Calculated properties

rev-vdW-DF2 run on bare Al(111) substrate, ordered monolayer of the carboxylic acid C13H10O2 (R-COOH → RCOO* + ½ H2, R = biphenyl-4-yl), molecular coverage 4.84 nm⁻², 2 per periodic cell finished: ⟨N_bonds⟩ (molecule–surface) = 2 per molecule, mean molecule–substrate oxygen–aluminum bond distance = 1.92 Å
rev-vdW-DF2 run on bare Au(111) substrate, ordered monolayer of the phosphonic acid C2H7O3P (R-PO(OH)2 → RPO3H* + ½ H2, R = ethyl), molecular coverage 3.43 nm⁻², 1 per periodic cell (remark: without the herringbone reconstruction) finished: ⟨N_bonds⟩ (molecule–surface) = 2 per molecule, mean molecule–substrate oxygen–gold bond distance = 2.29 Å
rev-vdW-DF2 run on bare CoSi2(111), ending in a Si-Co-Si trilayer, ordered monolayer of the carboxylic acid C7H6O2 (R-COOH → RCOO* + ½ H2, R = phenyl), molecular coverage 4.1 nm⁻², 2 per periodic cell finished: ⟨N_bonds⟩ (molecule–surface) = 2 per molecule, mean molecule–substrate oxygen–silicon bond distance = 1.80 Å, length of the bond between the molecule's oxygen atom and the surface cobalt atom = 2.01 Å
rev-vdW-DF2 run on rutile SnO2, clean (110) surface, ordered monolayer of the carboxylic acid C7H6O2 (R-COOH → RCOO* + H*, R = phenyl, H* on a surface anion), molecular coverage 4.66 nm⁻², 2 per periodic cell (remark: sensitive to the slab's thickness) finished: ⟨N_bonds⟩ (molecule–surface) = 1 per molecule, mean molecule–substrate oxygen–tin bond distance = 2.10 Å
rev-vdW-DF2 run on bare Pt(111) substrate, ordered monolayer of the carboxylic acid C7H6O2 (R-COOH → RCOO* + ½ H2, R = phenyl), molecular coverage 3.75 nm⁻², 1 per periodic cell finished: ⟨N_bonds⟩ (molecule–surface) = 2 per molecule, mean molecule–substrate oxygen–platinum bond distance = 2.12 Å
rev-vdW-DF2 run on bare RuAl(110), ordered monolayer of the phosphonic acid C6H2F5O3P (R-PO(OH)2 → RPO3H* + ½ H2, R = pentafluorophenyl), 3.19 molecules per nm², 2 per cell (remark: r2SCAN+rVV10's magnetism here may be an artefact) finished: ⟨N_bonds⟩ (molecule–surface) = 3 per molecule, mean molecule–substrate oxygen–ruthenium bond distance = 2.35 Å, mean molecule–substrate oxygen–aluminum bond distance = 1.96 Å